crystal & case & theory & result \\
\hline
aqueous [Ru(C2H6NO)(C2H7NO)(H2O)2]²⁺ & octahedral, doublet, ligand bound by 1 alcohol O, 1 alcohol OH and 2 amine N, protonated at coordinated alcohol O; ligand, in any protonation state: ethanolamine & ωB97M-V/SMD//B3LYP-D4 with no outer waters & HOMO level -9.289 eV; LUMO level (possibly a diffuse orbital) -0.576 eV; solvation energy ΔE$_{solv}$ in implicit solvent -847.0 kJ/mol; electric dipole moment with respect to the center of mass 9.02 D \\
[HgBr(H$_2$O)$_4$]+ in aqueous media & distorted square pyramid, spin multiplicity 1 & ωB97M-V/SMD//B3LYP-D4 with no outer waters & HOMO level -10.200 eV; LUMO level (possibly a diffuse orbital) -0.363 eV; solvation energy ΔE$_{solv}$ in implicit solvent -339.4 kJ/mol; electric dipole moment with respect to the center of mass 12.21 D \\
aqueous [Cr(SO4)(OH)(H2O)4] & octahedral, quartet, ligand bound by 1 sulfuryl O; ligand, in any protonation state: sulfate & ωB97M-V/SMD//B3LYP-D4 with no outer waters & HOMO level -10.063 eV; LUMO level (possibly a diffuse orbital) 0.505 eV; solvation energy ΔE$_{solv}$ in implicit solvent -288.8 kJ/mol; μ 23.39 D \\
aqueous [Ba(C4H4O6)(OH)(H2O)5]⁻ & distorted dodecahedral, singlet, ligand bound by 2 carboxyl O, protonated at alcohol O ×2; ligand, in any protonation state: L-tartrate & ωB97M-V/SMD//B3LYP-D4 with no outer waters & HOMO level -9.503 eV; LUMO level (possibly a diffuse orbital) 0.436 eV; solvation energy ΔE$_{solv}$ in implicit solvent -346.4 kJ/mol; electric dipole moment with respect to the center of mass 14.64 D \\